Within optB88-vdW, a neutral missing carbon atom (v<sub>C</sub>) (site 1 of 3) in trigonal Nb<sub>5</sub>WC<sub>3</sub>N<sub>3</sub> (P3m1) (48-atom cell) is found to have a density of states within about 0.4 eV of the Fermi level of 0.350 states/eV per atom. The (1 0 0) surface plane of Zn3SSeTe (Imm2, #44) (6.1 Å film) was studied in PBEsol, where its ionization potential equals 5.26 eV.